At the r2SCAN meta-GGA level, the point defect Ge<sub>Bi</sub> in ScTl<sub>2</sub>BiS<sub>4</sub> (space group P2/m, No. 10) (substituted fraction x = 1/4) shows a ΔE<sub>sub</sub> of 1.04 eV.